With HSE06 hybrid DFT, we obtain for a (010)-oriented surface of Ag2AsSe3 (Imm2) (18.0 Å film) (remark: doubtful: it includes the strain energy of another functional's geometry) an E_surf of 0.18 J/m^2. Calculations on a neutral Ga-on-Au antisite defect (site 2 of 4) in Au4Ga3Sn3 (P3m1) (40-atom cell) with r2SCAN meta-GGA yield a DOS within ~0.4 eV of EF of 0.323 states/eV per atom. Calculations on a (0001)-oriented surface of TaZn3 (P63/mmc) (20.0 Å film) with vdW-DF3-opt1 (remark: doubtful: it includes the strain energy of another functional's geometry) yield an E_surf of 2.06 J/m^2. With HSE06 hybrid DFT, we obtain for a Cr substitutional on Mg in rock-salt MgSe (Fm-3m) (1 in 16) a cell spin magnetic moment of 4 Bohr magnetons and a maximum local spin moment of 3.753 Bohr magnetons. With MS1, we obtain for a two-dimensional structure of WMo2O8 (P-3m1) (2 layers) an electron work function of 5.89 eV. Calculations on an As substitutional on Se (site 3 of 5) in Mo3VSe7Te (Cm) (1 in 28) with PET-OMat-S (machine-learned potential) (remark: doubtful: it includes the strain energy of another functional's geometry) yield a substitutional energy of 1.26 eV. With DFT (PBEsol), we obtain for Au substituting for Pd (10-fold site) in Ti3Co2Pd2As4 (Pm) (1 in 6) a DOS within ~0.4 eV of EF of 0.644 states/eV per atom. Calculations on the (100) surface of Pt5Sn (C2/m) (16.7 Å film) with optPBE-vdW yield a DOS within ~0.2 eV of EF of 0.966 states/eV per atom. With PET-OMat-S (machine-learned potential), we obtain for TiVN (P3m1) an average volume per atom of 11.5 Å^3/atom. With DFT-LDA, we obtain for Hf2Zn2Ga (Cmmm) (remark: doubtful: it includes the strain energy of another functional's geometry) a heat of formation of -0.34 eV/atom. Calculations on Rh4Bi3PS4 (R3) with HSE06 hybrid DFT yield a heat of formation of -0.61 eV/atom. With TASK, we obtain for Cs2Rb2OAt2 (I4/mmm) (remark: doubtful) a harmonic average of the effective mass of holes over crystal directions of 1.935 m_0.